Compound & Symmetry & Method & Remark & Result \\
\hline
monoclinic CaO6Ta2 & C2/m, #12 & DFT (r2SCAN) & doubtful & directional harmonic mean hole mass ⟨1/m_h*⟩⁻¹ 1.424 m_0 \\
tetragonal CrNi9Sc2 & P4/mmm, #123 & WC & doubtful: it includes the strain energy of another functional's geometry & E_f -0.28 eV atom⁻¹ \\
ZrTi6Sn4 & R-3m & DFT (r2SCAN) & - & E_f -0.44 eV atom⁻¹ \\
rhombohedral AsF3O4Sn3 & R3, #146 & hybrid DFT (HSE06) & - & calculated minimum direct band gap 4.722 eV \\